DFT results

According to DFT-r2SCAN, the (101̄1) facet of lanthanum rhodium silicide La₂RhSi₃ [P6/mmm, hexagonal] has a surface energy of 1.4 J/m2.
According to DFT-r2SCAN, the (110) facet of Al₂TeS₂ [I4₁md, tetragonal] has a surface energy of 0.6 J/m2.